crystal & space group & case & method & bulk modulus B$_0$ [GPa] \\
\hline
SnSi$_3$C$_2$Ge$_2$ & Cm, #8 & - & PET-OMat-S (machine-learned potential) & 85 \\
Cu5Hg & Cmmm & - & HSE06 hybrid DFT & 115 \\
InGaB$_2$N$_4$ & P3m1, #156 & - & DFT (PBEsol) & 215 \\
Fe$_4$AuGeC$_2$ & P-6m2, #187 & - & DFT (PBEsol) & 214 \\
MgTiNi$_4$ & F-43m, #216 & using the MgZrNi$_4$ cell parameters & r2SCAN meta-GGA & 131 \\
HfPtSSe3 & Pm & - & MACE-MPA-0+D3(BJ) (machine-learned potential) & 46 \\
Ba$_2$OPo & P4/nmm, #129 & - & DFT (PBEsol) & 37 \\
ScNbMnFe & P-43m, #215 & - & MACE-MPA-0 (machine-learned potential) & 121 \\